Ta₄CrRu₃ (space group P4/mmm) / r2SCAN / mean Bader charge on tantalum atoms 0.98 e / mean Bader charge on chromium atoms -0.22 e / mean Bader charge on ruthenium atoms -1.23 e
baddeleyite-type lutetium oxyfluoride / r2SCAN / mean Bader charge on lutetium atoms 2.25 e / mean Bader charge on oxygen atoms -1.42 e / mean Bader charge on fluorine atoms -0.83 e
Ni₈RhSe₈ (space group Fm-3m) / r2SCAN / mean Bader charge on nickel atoms 0.34 e / mean Bader charge on rhodium atoms 0.27 e / mean Bader charge on selenium atoms -0.38 e
Ba₂RuO₃ (space group Immm) / r2SCAN / mean Bader charge on barium atoms 1.48 e / mean Bader charge on ruthenium atoms 0.90 e / mean Bader charge on oxygen atoms -1.29 e
SrZnMn(PO₄)₂ (space group P-1) / r2SCAN+U / mean Bader charge on strontium atoms 1.72 e / mean Bader charge on zinc atoms 1.40 e / mean Bader charge on manganese atoms 1.58 e / mean Bader charge on phosphorus atoms 3.86 e / mean Bader charge on oxygen atoms -1.55 e
Na₆TlBr₈ (space group Fm-3m) / r2SCAN+rVV10 / mean Bader charge on sodium atoms 0.87 e / mean Bader charge on thallium atoms 0.84 e / mean Bader charge on bromine atoms -0.76 e
Pd₃AuO₆ (space group Cmmm) / r2SCAN / mean Bader charge on palladium atoms 1.28 e / mean Bader charge on gold atoms 1.11 e / mean Bader charge on oxygen atoms -0.83 e
CaSeF₆ (space group R-3) / r2SCAN / mean Bader charge on calcium atoms 1.72 e / mean Bader charge on selenium atoms 2.39 e / mean Bader charge on fluorine atoms -0.69 e
NbVMo (space group I4mm) / r2SCAN / mean Bader charge on niobium atoms 0.27 e / mean Bader charge on vanadium atoms 0.44 e / mean Bader charge on molybdenum atoms -0.70 e
Ti₃NbPd₁₂ (space group P4/mmm) / r2SCAN / mean Bader charge on titanium atoms 1.56 e / mean Bader charge on niobium atoms 1.46 e / mean Bader charge on palladium atoms -0.51 e
LaAu₂As₂ (space group Cmcm) / r2SCAN / mean Bader charge on lanthanum atoms 1.61 e / mean Bader charge on gold atoms -0.15 e / mean Bader charge on arsenic atoms -0.65 e
SrCuScTeS₂ (space group Cmcm) / r2SCAN / mean Bader charge on strontium atoms 1.52 e / mean Bader charge on copper atoms 0.26 e / mean Bader charge on scandium atoms 1.82 e / mean Bader charge on tellurium atoms -1.03 e / mean Bader charge on sulfur atoms -1.28 e